Calculated properties

We ran LC-ωPBE-D3(BJ)/SMD//B3LYP-D4 on the cleavage of the Si-H bond of SiH2(GeH3)-H (a cluster model of SiGe) by F⁻ with NH4⁺ in aqueous solution (3 more waters included explicitly, 1 mol dm⁻³ etchant with its components already associated, proceeds associatively) (remark: this method missed its lab check) and found that its ΔG_RC relative to isolated reactants (T = 25 °C) is 32.3 kJ mol⁻¹, its activation free energy from the separated reactants to the first transition state (Si–F bond formation) at 25 °C is 70.1 kJ mol⁻¹, its G(adduct intermediate) − G(separated reactants) at 25 °C is 56.7 kJ mol⁻¹, its Gibbs free energy ΔG at 25 °C of the second transition state, in which the Si–H bond breaks and hydrogen is transferred, referenced to infinitely separated reactants is 99.6 kJ mol⁻¹ and its ΔG(separated reactants → product complex) at 25 °C is -15.5 kJ mol⁻¹.
We ran HISS on H_i near SiO2/4H-SiC on the polar (0001) and (0001̄) faces (model 3) (1.2 Å into the amorphous SiO2 from interface 1, the Si face, (0001), of 4H-SiC against SiO2, bonded to 1 C at charge +1, bonded to 1 Si at charge -1) (remark: one site in one model; shallow levels aren't counted) and found that its stable charge state in the p-type limit (E_F at the top of the 4H-SiC valence band) is 1 e and its stable charge state for E_F at the 4H-SiC conduction band minimum is -1 e.
We ran r²SCAN molecular dynamics on one impact of a neutral 50 eV Ar atom on self-standing graphene sheet (angle to normal: 75°, impact parameters: 1.77 Å and 1.39 Å (two top-layer C atoms), slab temperature: 0 K) (remark: not checked against measurements; one trajectory, not a mean) and found that its outgoing kinetic energy of the scattered argon projectile is 45.62 eV, its ratio of outgoing to incoming kinetic energy for scattered argon is 91.2 %, its θ_f (scattered Ar, from normal) is 76 ° and its deflection angle of the reflected Ar from its incoming direction is 29 °.
When an extra K atom in amorphous ZnSnO3 (charge +1, mean over cells) is calculated with r²SCAN+rVV10 on r²SCAN geometries (remark: not checked against measurements; a learned potential made the glass), the migration energy barrier to a distance of 10 Å, referenced to the lowest site is 2.59 eV.
We ran a collision-limit estimate on ωB97M-V//PBE0-D3(BJ) on the gas-phase reaction AlMeCl2 → AlMeCl + Cl (remark: not checked against measurements) and found that its upper limit of log10 k∞ (k∞ in s⁻¹) at 200 °C is -39.0, its upper limit of log10 k∞ (k∞ in s⁻¹) at 300 °C is -29.3 and its upper limit of log10 k∞ (k∞ in s⁻¹) at 400 °C is -22.5.
When the reaction Mn* + Cl* + Hacnac(g) → Mn(acnac)* + HCl(g) (acnac = 4-iminopent-2-en-2-olate) at a top Mn atom (originally bonded to 5 Cl) on MnCl2 (10-14) (in-plane supercell area: 1.58 nm2) is calculated with ωB97M-V//r²SCAN+rVV10 (remark: not checked against measurements), the energy of reaction for ligand uptake is 0.22 eV.
When H2O(ad) → OH(ad) + H(ad) on Cp/Ru(0001) (Cp precoverage 1.9 × 10¹⁴ cm⁻²) (periodic surface cell of 1.59 square nanometres) is calculated with RPBE//rev-vdW-DF2 (remark: the clean surface's cell may differ in width), the transition-state energy relative to that on the clean surface, both referenced to the gas phase is 0.02 eV.
When NH2 adsorbed on F-bearing α-quartz SiO2(0001) (9.7 F per nm²) (associative (non-dissociative) adsorption at 0.70 nm⁻²) is calculated with HSE06-D3//r²SCAN+rVV10 (remark: not checked against measurements), the E_slab+ads − E_slab − E_ads,free is -0.37 eV.
When two-step (AB) thermal ALD of W on single-crystal W(110), A = WF6, B = (CH3)3CNH2 (doses: 10 Pa for 2 s then 100 Pa for 10 s, with 5 s purges) is calculated with a mean-field microkinetic model on RPBE//rev-vdW-DF2 (worse than guessing on published processes) (remark: this model missed its lab check; etching; that may be false, as this functional puts deposition too far uphill; etching may be this functional's error), the net number of W atoms deposited per unit area per cycle at 400 °C is -1.3 atoms/nm².
We ran DFT-r2SCAN on Au migration by the vacancy mechanism in OsAl [Pm-3m] (on Al's site, paired with a vacancy of Al) (remark: this method missed its lab check; a lower, disordered structure isn't counted; an upper bound) and found that its diffusion activation energy at constant vacancy concentration is 3.61 eV.
When a Cl atom (bonded to Ti of the surface) of the adsorbed product of the step TiCl4 → TiCl3* + Cl* on pristine TiN(100) (surface coverage 0.86 nm⁻²) is calculated with r²SCAN on r²SCAN+rVV10 geometries (remark: not fully relaxed in its magnetic state; the product may have lower forms), the net Bader charge of the chlorine atom in the ground state is -0.67 e, the final-state Bader charge of Cl, including the core-hole charge is 0.00 e and the number of electrons gained by the adsorbate on core-hole formation from Bader analysis, which overestimates the charge transfer is 0.53.
We ran ωB97M-V/C-PCM//B3LYP-D4 on the cleavage of the Si–O bond in Si(OH)F2-OH by aqueous HF (3 additional explicit water molecules, 1 M etchant, associative mechanism) (remark: this method missed its lab check; the vibrations don't confirm a saddle) and found that its Gibbs free energy of TS3 (Si-O bond cleavage) relative to the separated reactants at 25 °C is 19.5 kJ mol⁻¹.
When the decomposition of AlH(CH3)2* to AlH(CH3)* + CH3* on acac-covered Al/Sc-terminated Al3Sc(111) at 2.5 acac/nm² (2.03 nm² cell, acac: acetylacetonate) is calculated with harmonic transition-state theory on rev-vdW-DF2 (remark: this method missed its lab check on clean surfaces' barriers), the log10(k_1/s⁻¹), forward step, T = 200 °C is 8.5, the log10(k_1/s⁻¹), forward step, T = 300 °C is 9.2, the log10(k_1/s⁻¹), forward step, T = 400 °C is 9.7, the log₁₀(k_−1/s⁻¹), reverse step, per site with θ = 1 for each reacting adsorbate, T = 300 °C is 5.4 and the log10 of the reactive sticking coefficient at 300 °C, neglecting site blocking by the layer is 0.0.
We ran PBEsol on HSE06 geometries on a defect pair of a Ba-on-Hf substitution and a S-on-O substitution in monoclinic HfO2 (charge +1, spin 1/2, on the O site with 3 Hf at a mean 2.08 Å, about C1 symmetry, nucleus: S with 2 O at 1.66 to 2.02 Å, 3 Hf at 2.48 to 3.21 Å and 1 Ba at 2.84 Å, part of the defect and with the most spin) (remark: this charge is never the stable one; the isotropic part lacks core polarization) and found that its ³³S hfcc a_iso is 185 MHz and its ³³S axial hyperfine coupling constant b (where A∥ = a + 2b) is 46.4 MHz.
When Mg at the Σ3 (111)[1-10] symmetric tilt grain boundary (coherent twin) in fcc Ir (substituting for Ir, 5.21 solute atoms per nm²) is calculated with LAK + Landauer transport (remark: the same calculation in r2SCAN missed its lab check on pure metals' clean boundaries; may not be converged), the Δγ_GB (specific resistance change from the clean GB) is 0.63 fΩ m², the ASR (area-specific resistance) is 0.730 fΩ m², the mean electron reflection probability is 57.6 % and the Landauer conductance per unit cross-sectional area is 0.7889 ×10¹⁵ S/m².
We ran HSEsol on B on Si's site next to P on Si's site in HfSiO4 [I41/amd] (in its lowest form at each charge) (remark: the supercell may bias an open shell's anisotropy; not checked against measurements) and found that its slope of defect formation energy vs. (001) biaxial tensile strain, charge state +1, Fermi level at VBM is 49 meV/%, its strain derivative of the defect formation energy for uniaxial stress along [100] (tensile strain positive), charge state +1, E_F at the VBM, minimum over defect orientations is -6 meV/% and its max ∂E_form/∂ε for [100] uniaxial stress, tension positive, maximum taken over orientations, charge state q = +1, ε_F = VBM is 53 meV/%.
When monolayer GaSe on a polar monolayer of CuBiP2Se6 (√3×√3 on 1×1 cells, rotated by 30°, the polar layer strained to fit, the polar layer's dipole away from GaSe, which lies on its side without the Cu) is calculated with r²SCAN+rVV10 (remark: not checked against measurements), the E_b is 15.38 meV/Å², the van der Waals gap (distance between facing atomic planes) is 3.290 Å, the electrostatic potential step ΔV (upper minus lower vacuum) is -0.308 V and the electron transfer to GaSe from the polar layer is 0.83 ×10¹² cm⁻².
When an isolated W adatom on F-covered Si(111) (F bound 1:1 to the top-layer Si atoms) is calculated with HSE06+D3(BJ)//r²SCAN+rVV10 (remark: the same calculation in r2SCAN+rVV10 missed its lab check on metal adatoms; the adatom is metastable, as it's lower once it enters or rearranges the surface; an idealized termination), the adatom binding energy relative to the free atom (negative = bound) is -3.253 eV.
We ran PBEsol on r²SCAN geometries on Au_i diffusion in trigonal Ta2C [No. 164] (remark: not checked against measurements) and found that its migration energy in the (001) plane is 3.56 eV, its upper bound on the migration barrier for three-dimensional diffusion is 4.92 eV and its dissolution energy of Au at the rate-limiting saddle point (reference: bulk gold) is 10.11 eV.
We ran DFT-PBEsol on Be-alloyed rock-salt MgO containing 8 Be in place of Mg per 16 formula units (single stress-free SQS, space group P1, pseudocubic axes a ≤ b ≤ c, single-domain response at 0 K and constant strain) (remark: the same calculation in r2SCAN+rVV10 missed its lab check; the rock-salt cell is probably only metastable; the rock-salt cell is far from its ideal form; r2SCAN+rVV10 misses the rise in permittivity seen in real (Be,Mg)O films) and found that its avg. static dielectric constant κ is 9.36, its static relative permittivity along the b axis is 8.82 and its total (ionic + electronic) dielectric constant in the c direction is 9.53.
We ran DFT-r2SCAN on an O atom (bonded to 3 Zn at 1.90 to 1.94 Å) in a-In-Zn-O (cation ratio In:Zn = 1:3) (pristine, quenched model 5) (remark: such values missed their lab check; a learned potential made the glass) and found that its ¹⁷O quadrupole coupling C_Q (eQV_zz/h) is 3.50 MHz and its quadrupolar asymmetry is 0.40.
We ran r²SCAN on HSE06 geometries on a defect pair of a Zr-on-Al substitution and a missing N atom in wurtzite AlN [No. 186] (charge 0, spin 1, about Cs symmetry, nucleus: N with 4 Al at 1.90 to 1.94 Å and 1 Zr at 2.86 Å, 2.86 Å from the atom with the most spin) (remark: in a test radical the isotropic part was over 25% off the all-electron value) and found that its a_iso(¹⁴N) is 9.77 MHz and its ¹⁴N anisotropic hyperfine constant b (A∥ = a + 2b) is 0.95 MHz.
We ran HISS + transition-state theory with a kT/h prefactor on a near-interface Si dangling bond with three Si back-bonds at SiO2/Si(001) (0.7 Å into the Si from interface 2, total charge +1, reaction: Si-H → bare Si + H on a nearby anion) (remark: one path at one site in one model; the same calculation in HSE06 missed its lab check) and found that its log10 of the ZPE-corrected reverse rate constant in s⁻¹ at 125 °C is 7.7 and its log10 of the ZPE-corrected reverse rate constant in s⁻¹ at 400 °C is 10.0.
When a Si dangling bond (backed by three Si) near the interface of HfO2 on Si(001) (0.7 Å into the Si from interface 2, the lower (001) face of Si against HfO2, total charge 0, reaction: Si-H + HF → Si-F + H2) is calculated with RPBE (remark: one path at one site in one model; not checked against measurements), the forward reaction barrier is 1.48 eV, the reverse reaction barrier is 2.10 eV and the total-energy change from initial to final state is -0.62 eV.
We ran r²SCAN+rVV10 on a free-standing (001) film of 6 cation layers cut from monoclinic (P21/c) Hf0.5Zr0.5O2 (Hf and Zr in alternate planes, 2×1 cell, bare, doped with 1 Be for Hf and 1 O vacancy per 53 Å² cell, dopants in the second cation layer at the face with the lower vacuum level before doping) (remark: not checked against measurements; the k-mesh can miss a band edge) and found that its E_vac − E_VBM at the face with the higher vacuum level before doping is 8.13 eV, its E_vac − E_VBM at the face with the lower vacuum level before doping is 8.15 eV, its electron affinity at the face with the higher vacuum level before doping is 3.68 eV, its electron affinity at the face with the lower pre-doping vacuum level is 3.70 eV and its calculated electronic band gap (counting any surface states) is 4.45 eV.
When an O atom (bonded to 4 In at 2.07 to 2.46 Å) in amorphous In-Ga-Zn oxide (In:Ga:Zn = 5:1:3) (defect-free, quenched sample 5) is calculated with HSE06 on r²SCAN geometries (remark: such values missed their lab check; a learned potential made the glass), the ¹⁷O quadrupole coupling C_Q (eQV_zz/h) is 2.12 MHz.
When a Ge vacancy near the interface of SiO2 on Si0.75Ge0.25(001) strained to Si (6.1 Å into the Si0.75Ge0.25 from interface 2, at a site bonded to 1 Ge + 3 Si) is calculated with DFT-HSE06 (remark: one site in one model; one charge is only metastable; a nearby site is lower; a lower state of another sort isn't counted; this method missed its lab check), the defect level above the Si0.75Ge0.25 VBM for a change of charge from +1 to 0 with atoms frozen in the initial-state geometry is 0.12 eV, the ionic relaxation energy in charge state 0 after a vertical transition from charge state +1 is 0.14 eV, the defect level above the Si0.75Ge0.25 VBM for a change of charge from 0 to +1 with atoms frozen in the initial-state geometry is -0.33 eV, the ionic relaxation energy in charge state +1 after a vertical transition from charge state 0 is 0.32 eV and the mass-weighted displacement ΔQ between charge states +1 and 0 is 7.7 amu^½ Å.
We ran rev-vdW-DF2 on adsorbed CH3OH on Mo(110) with preadsorbed O at 8.0 atoms/nm² (periodic surface cell of 1.12 square nanometres) and found that its net charge of the adsorbed species by Bader analysis is 0.08 e, its work-function difference between the surface with and without the adsorbate is -0.86 eV and its ω_max of the adsorbate (harmonic) is 3497 1/cm.
When the fluorinated (110) surface of rutile GeO2 bearing 5.6 terminal and 5.6 bridging F atoms per nm², following uptake of 3.7 HF molecules per nm² (in-plane supercell area: 1.07 nm2) is calculated with r²SCAN+rVV10 (remark: a rebuilt layer, which a real surface needn't reach; sensitive to the slab's thickness), the mean net atomic charge (Bader) of added F with 1 Ge neighbours is -0.68 e and the mean F-Ge bond length for added F bonded to 1 Ge is 1.689 Å.
When diffusion of the pair of substitutional Ti and a vacancy on Ni sites along the Σ5 (210)[001] symmetric tilt grain boundary in CsCl-type NiAl is calculated with RPBE (remark: not checked against measurements; the defect's lowest form includes an antisite, and might come apart; a path might leave an antisite behind; a lower path may exist), the migration barrier along [001] is 1.96 eV, the migration barrier along [1-20] is 2.65 eV, the lowest-direction migration energy relative to bulk is -0.51 eV and the migration barrier in the easiest direction minus the bulk's, plus the segregation energy is -1.73 eV.
We ran TASK on r²SCAN geometries on anatase TiO2 (I41/amd) with a 0.781% F fraction on the O sublattice (4.6×10²⁰ cm⁻³) (periodic charge-neutral doping, pristine r2SCAN lattice constants, SOC not included) (remark: the same calculation in HSE06 missed its lab check) and found that its calculated Δ(E_C − E_V) on doping for the host-like band edges is 0.047 eV.
We ran PBEsol + non-self-consistent spin-orbit coupling on rescaled r²SCAN geometries on a free-standing [0001] NW (diameter 1.02 nm) of trigonal Ta2N [No. 164] (30-atom Ta20N10 repeat unit, axial transport at 300 K) (remark: not checked against measurements; functionals differ widely on its moments; run without spin, though it may be magnetic) and found that its conductance in the ballistic limit is 2.67 G₀, its ballistic conductance per unit cross-sectional area is 0.255 ×10¹⁵ S/m², its Sharvin conductance per unit area relative to the bulk value is 0.297 and its σ/σ_bulk in the constant relaxation time approximation with τ = τ_bulk is 0.0355.